Calculated properties

V_O–F complex near the a-Al<sub>2</sub>O<sub>3</sub>/a-InGaZnO<sub>4</sub> interface, 0.4 Å into the amorphous Al2O3 from interface 2
functional: DFT-HSE06
remark: one site in one model; includes a wider rearrangement of the stack; an unsure charge correction; a lower structure may be missing; not checked against measurements
binding energy (positive if bound) relative to interstitial F 4.2 Å into the amorphous Al<sub>2</sub>O<sub>3</sub>, Fermi level at the VBM of amorphous InGaZnO<sub>4</sub>: 1.26 eV
binding energy relative to interstitial F 4.2 Å into amorphous Al<sub>2</sub>O<sub>3</sub>, bound positive, midgap Fermi level of amorphous InGaZnO<sub>4</sub>: 1.26 eV
F dissociation energy to interstitial F 4.2 Å into a-Al<sub>2</sub>O<sub>3</sub>, E<sub>F</sub> at the CBM of a-InGaZnO<sub>4</sub>: 1.26 eV